DFT-PBEsol run on Ga1 In5 Sb6 (space group P2), neutral In vacancy (V(In)) (site 3 of 3), periodic cell with 24 atoms finished: calculated energy of the lowest unoccupied state relative to the highest occupied state = 0.000 eV
DFT-HSE06 run on ThTl2F6 (space group P-62m), neutral Tl interstitial, 27-atom cell finished: calculated energy of the lowest unoccupied state relative to the highest occupied state = 0.000 eV